First-principles data

TASK predicts that a single oxygen vacancy near the interface between (100)-oriented orthorhombic Hf0.5Zr0.5O2 and the amorphous Al2O3 beneath it (5.1 Å into the amorphous Al2O3 from interface 2, at a site bonded to 3 Al) (remark: one site in one model; a lower structure may be missing; the same calculation in HSE06 missed its lab check) has an ε(+2/0) − E_VBM (orthorhombic Hf0.5Zr0.5O2) of 2.69 eV. HSE06 predicts that an O vacancy with 2 N in place of 2 O beside it near the interface of orthorhombic Hf0.5Zr0.5O2(100) on amorphous SiO2 (0.3 Å into the orthorhombic Hf0.5Zr0.5O2 from interface 1) (remark: one site in one model; the defect moves or rebonds away from this site; this method missed its lab check) has an ε(+6/+5) − E_VBM (orthorhombic Hf0.5Zr0.5O2) of 1.04 eV.